VASP (PBEsol with hybrid band edges) run on CuI:S (25% CuBr, [S] = 10^15.1 cm⁻³, growth temperature 200 °C, anion share 0.68) finished: log10 p (cm^-3) = 18.17, acceptor level above the valence band maximum = 0.396 eV, log10 of the number of compensating elementary charges per cm³ = 17.1, base-10 logarithm of the equilibrium solubility in cm⁻³ = 17.11, chemical-potential supersaturation = -0.115 eV